Calculated properties

Sr3Cu2Mg2P4 [P-3m1]
functional: r2SCAN+SOC
average volume per atom: 21.8 Å3/atom

CuGeF6 [P-1, No. 2], -0.5% biaxial strain in the (001) plane
functional: sX-LDA
magnetic moment: 0.12 μB/atom

HfPtNiGa [F-43m]
functional: DFT (r2SCAN)
E_form: -0.73 eV/atom

Hg3Cd2Se5 [R3m]
functional: DFT (r2SCAN)
theoretical density: 6.928 g/cm^3
average nearest-neighbor distance ⟨dNN⟩: 2.667 Å
lattice parameter a: 4.362 Å
c: 53.31 Å
Cd-site bond length averaged over the 4 nearest neighbours: 2.661 Å

Hg2AuCu [P4/mmm, No. 123]
functional: DFT (r2SCAN)
remark: doubtful: the cell and its end members may not have kept one structure
mixing energy relative to Au3Cu and Hg3Cu in the Pm-3m structure: -0.770 meV per atom

In2GaAl2As5 [I-4m2, No. 119]
functional: SevenNet-l3i5 (machine-learned potential)
Hill shear modulus: 27.32 GPa
Hill Young's modulus EH: 70.68 GPa
elastic stiffness constant C11: 97.89 GPa
elastic stiffness constant C12: 30.52 GPa
elastic stiffness constant C13: 43.54 GPa
elastic stiffness constant C33: 82.47 GPa

ZrNbRu2 [P4/mmm, No. 123]
functional: DFT (r2SCAN)
calculated bandgap energy: 0.00 eV

CsRbGeF4Br2 [I-4m2, No. 119]
functional: TM
CBM effective mass: 0.61 m_0

VCu2Pd [I4/mmm, No. 139]
functional: DFT-PBEsol
E_form: -0.09 eV/atom

La2TiNbGe2 [P-4m2, No. 115], +2% biaxial strain in the (001) plane, other dimensions held
functional: MACE-MPA-0 (machine-learned potential)
lowest zone-center optical phonon frequency (negative if imaginary): 63.25 cm⁻¹

In2Al3N5 [R-3m, No. 166], at 5 GPa
functional: DFT (r2SCAN)
volumetric change: -2.025 %

Zr2TiNb6 [Fmmm, No. 69], at 9 GPa
functional: hybrid DFT (HSE06)
calculated bandgap energy: 0.00 eV

CaLaAgGa [F-43m]
functional: HSEsol
N(E) within ~0.2 eV of EF: 0.520 states/eV per atom
⟨vF⟩: 5.239 10⁵ m/s
Hill shear modulus: 25.15 GPa
Hill Young's modulus EH: 65.00 GPa
elastic stiffness constant C11: 72.33 GPa
elastic stiffness constant C12: 42.02 GPa

RuPt2Ag [P4/mmm, No. 123]
functional: DFT (LDA)
N(E) within ~0.2 eV of EF: 1.051 states/eV per atom
⟨vF⟩: 3.525 10⁵ m/s

Sn5C3Ge2 [I-4m2, No. 119]
functional: hybrid DFT (HSE06)
E_form: 0.70 eV/atom

RbLaAu2Br6 [R3]
functional: evGW@r2SCAN
calculated min. direct gap: 1.752 eV

spinel MgV2O4
functional: DFT-PBEsol
remark: not the ground state
lowest zone-center optical phonon frequency (negative if imaginary): 24.77 cm⁻¹

Mo4CoP [I422], on the lattice of Ta4CoP
functional: DFT-PBEsol
N(E) within ~0.2 eV of EF: 1.113 states/eV per atom
direction-averaged Drude plasma frequency: 2.463 eV
intraband plasma frequency ωp (E ∥ ab): 2.433 eV
Drude plasma energy ħω_p along the c axis: 2.523 eV
product of resistivity and electron mean free path, averaged over directions: 17.35 10⁻¹⁶ Ω m²
ab-plane ρ × λ: 17.81 10⁻¹⁶ Ω m²

SrHgF4 [P4/mmm, No. 123]
functional: DFT-PBEsol
remark: doubtful: the cell is unstable against strain in DFT
elastic stiffness constant C11: 124.5 GPa
elastic stiffness constant C12: 73.94 GPa
elastic stiffness constant C13: 60.67 GPa
elastic stiffness constant C33: 138.4 GPa
elastic stiffness constant C44: -5.09 GPa

Zn3AsBr3 [Pm, No. 6]
functional: DFT-PBEsol
lowest zone-center optical phonon frequency (negative if imaginary): 40.32 cm⁻¹

Hf2Zr3NbN6 [P-62m, No. 189]
functional: DFT-PBEsol
elastic stiffness constant C33: 561.5 GPa
elastic stiffness constant C44: 122.9 GPa
VRH Poisson's ratio: 0.259
isotropic aggregate VP: 7.107 km/s
S-wave velocity of the polycrystalline material: 4.054 km/s
θD from the mean sound velocity: 595.7 K

Ni2GaAl [Fm-3m, No. 225]
functional: MS-PBEl
E_form: -0.56 eV/atom

CdTiO3 [R3c], on the lattice of MgTiO3
functional: r2SCAN+D3(BJ)
lowest zone-center optical phonon frequency (negative if imaginary): 100.1 cm⁻¹
mean electronic dielectric constant ε∞: 5.882
zero-frequency electronic refractive index (directional average): 2.425
linear birefringence (e-ray index minus o-ray index): -0.011

Cr4Te5Se3 [R3, No. 146]
functional: SevenNet-0 (machine-learned potential)
E_form: -0.28 eV/atom

Ti3Nb [Amm2, No. 38]
functional: SCAN
remark: doubtful: it includes the strain energy of another functional's geometry
E_form: 0.05 eV/atom

BiSbO4 [I41/a]
functional: DD-r2SCANH
calculated bandgap energy: 4.38 eV

Mg2SSe [R-3m]
functional: DFT-PBEsol
average volume per atom: 18.8 Å3/atom

BeZnSi2SbP3 [P1]
functional: DFT (r2SCAN)
remark: doubtful
static εr: 11.7

Al3N2P [Imm2, No. 44], +1.6% biaxial strain in the (001) plane
functional: hybrid DFT (HSE06)
calculated bandgap energy: 0.64 eV

Co4NiPtGa6 [I4/mmm, No. 139]
functional: DFT-PBEsol
S-wave velocity of the polycrystalline material: 2.683 km/s
θD from the mean sound velocity: 390.1 K

KRhO2 [P-3m1, No. 164]
functional: r2SCAN+D3(BJ)-ATM
calculated min. direct gap: 2.085 eV

Sr2Zn3HgAl4 [Amm2, No. 38]
functional: SCAN
remark: doubtful: it includes the strain energy of another functional's geometry
mixing energy relative to SrZn2Al2 and SrHg2Al2 in the I4/mmm structure: -6.922 meV per atom